Calculated properties

MgZnGe2As4 (No. 82) by DD-RSH-CAM with spin-orbit coupling => calculated difference between the lowest direct and fundamental band gaps (E_dir − Eg) in DD-RSH-CAM 0.00 eV
Si2ClF3 (No. 8) by r2SCAN+rVV10 => mean atomic volume 19.3 Å^3/atom